Simulation summary

Cd3Hg2S7Zn2 (space group No. 8) by WC => calculated width of the largest electronic gap close to E_F 0.213 eV, calculated electronic gap between occupied and empty levels 0.213 eV
Co4CuNi (space group No. 156), point defect Fe_Co (site 4 of 8), with 4.17% iron by r2SCAN => near-Fermi-level density of states (DOS, window half-width ≈ 0.4 eV) 0.743 states/eV per atom, spin polarization around the Fermi energy -63.45 %, net spin magnetization integrated over the cell 47.42 μ_B, maximum atom-resolved spin moment 2.837 μ_B
Nb5Si3 (space group No. 69), point defect Cr_Nb (4-fold site), 1 out of 20 by r2SCAN+rVV10 => near-Fermi-level density of states (DOS, window half-width ≈ 0.4 eV) 0.385 states/eV per atom, spin polarization around the Fermi energy 8.95 %, net spin magnetization integrated over the cell 1.857 μ_B, maximum atom-resolved spin moment 2.333 μ_B
Se3Sn3Te (space group No. 11), neutral point defect Se_Te, 28-atom cell, chemical potentials of the pure elements by rev-vdW-DF2 (remark: doubtful: it includes the strain energy of another functional's geometry) => formation energy -0.32 eV
Ca2SiS4 (space group Ama2), neutral Si-on-S antisite (5-fold site), 28-atom cell by AM05 (remark: doubtful) => calculated width of the largest electronic gap close to E_F 1.060 eV
Co2Ga4Hf3 (space group No. 174), point defect Sn_Ga (9-fold site), with 25% tin by LDA => near-Fermi-level density of states (DOS, window half-width ≈ 0.4 eV) 0.394 states/eV per atom
O5RbSr2Ta(010) surface (space group No. 71), t_film = 12.5 Å by MS-PBEl => E_vac − E_VBM 4.66 eV
SnGeSe2, neutral Ge vacancy (site 1 of 2) in a sheet, 32-atom cell by HSE06 (remark: doubtful) => net spin magnetization integrated over the cell 2 μ_B
PtS8Se2Sn4 (space group No. 8), point defect Br_Se (site 2 of 2), 1 out of 4 by r2SCAN+D3(BJ) => length of lattice vector a 21.84 Å, b 3.694 Å, c-axis lattice parameter 8.995 Å, mean distance between the dopant and its 3 nearest neighbours 2.864 Å, ΔV/V (per-atom volumes) 1.486 %
Al2CoY(001) surface (space group No. 63), t_film = 14.0 Å by SOGGA (remark: doubtful: it includes the strain energy of another functional's geometry) => surface formation energy 1.86 J/m^2
Rh2Zn (space group I4/mmm) by v2-sregTM => near-Fermi-level density of states (DOS, window half-width ≈ 0.2 eV) 1.232 states/eV per atom, mean Fermi speed 2.918 10⁵ m/s
Mg3O4Zn(100) surface (space group No. 44), t_film = 8.7 Å by r2SCAN+D3(BJ) => electron affinity (EA) 2.38 eV
PdZn2Zr2 (space group No. 127) by PBEsol (remark: without LO-TO splitting) => highest phonon wavenumber at q = 0 (without LO–TO splitting) 269 cm-1
Co4GaSe8 (space group F-43m) by PBEsol => ν (Hill average) 0.402, longitudinal wave velocity of the polycrystalline aggregate 3.763 km/s, S-wave velocity of the polycrystalline material 1.521 km/s, Debye temperature (elastic) 191.9 K
K5AuBi2 (space group R-3m), substitutional rubidium impurity at the potassium site (next to 6 Bi and 8 K), 1 in 20 by PET-OMat-S (machine-learned potential) => ΔE_sub 0.05 eV
Cu2HfS2Se(100) surface (space group No. 12), t_film = 9.2 Å by HSE06 => calculated lowest direct bandgap 2.008 eV
AlGaIn6N8 (space group No. 8), neutral point defect V_In (site 4 of 6), 32-atom cell, chemical potentials of the pure elements by r2SCAN+D3(BJ)-ATM (remark: doubtful: it includes the strain energy of another functional's geometry) => formation energy 6.40 eV
Sc4Ge2O (space group I4/mmm), Sb substituting for Ge, 1 in 10 by vdW-DF-cx => near-Fermi-level density of states (DOS, window half-width ≈ 0.4 eV) 0.783 states/eV per atom
LaPd6Sb (space group No. 123) by PET-MAD-S 1.6 (machine-learned potential) => cell volume per atom 17.4 Å³/atom
Al6Fe (space group No. 63), point defect Ta_Al (site 2 of 3), 1 out of 24 by PBEsol => near-Fermi-level density of states (DOS, window half-width ≈ 0.4 eV) 0.364 states/eV per atom
C2Ge5Si6Sn (space group No. 160), point defect Pb_Si (site 5 of 6), 1 out of 18 by r2SCAN => near-Fermi-level density of states (DOS, window half-width ≈ 0.4 eV) 0.060 states/eV per atom
TlF, (010) film, about 9 Å thick, with In for the outermost Tl by HSEsol => calculated energy band gap 2.90 eV
MnSi2Zr6 (space group No. 189) by PET-OMat-S (machine-learned potential) => bulk modulus B 112 GPa
C4Ta2WZr (space group No. 12) by LDA => near-Fermi-level density of states (DOS, window half-width ≈ 0.4 eV) 0.363 states/eV per atom
H4CuBO4Cl (space group P4/n), neutral Cu vacancy, 44-atom cell by HSE06 => calculated width of the largest electronic gap close to E_F 2.829 eV, calculated electronic gap between occupied and empty levels 0.030 eV, net spin magnetization integrated over the cell 5 μ_B, maximum atom-resolved spin moment 0.993 μ_B
Ca2CdCuO4 (space group No. 65) by r2SCAN => ΔH_mix relative to CaCuO2 (P4/mmm) and CaCdO2 (P4/mmm) -7.217 meV atom⁻¹
Co3Ir3MoTa (space group No. 38) by HSE12 (remark: doubtful: the cells may be in different spin or electronic states, so their differences needn't come from the stated change) => near-Fermi-level density of states (DOS, window half-width ≈ 0.4 eV) 0.301 states/eV per atom
CPSc3(110) surface (space group No. 63), t_film = 6.6 Å by r2SCAN+D3(BJ) => surface formation energy 2.00 J/m^2
C5Si3TaTi (space group No. 156) by HLE17 => near-Fermi-level density of states (DOS, window half-width ≈ 0.4 eV) 0.208 states/eV per atom
Al2Ga5InSb8 (space group No. 1), neutral point defect V_Sb (site 1 of 8), 32 atoms per supercell by r2SCAN => mean radial shift ⟨Δr⟩ of the defect's first neighbours (negative if inward) -0.140 Å, maximum host-atom displacement 0.778 Å
Br3CsPb(100) surface (space group No. 63), t_film = 4.5 Å by r2SCAN => surface formation energy 0.14 J/m^2
AlPd3Pt4 (space group No. 12), point defect Ga_Al, 1 out of 4 by r2SCAN => near-Fermi-level density of states (DOS, window half-width ≈ 0.4 eV) 0.920 states/eV per atom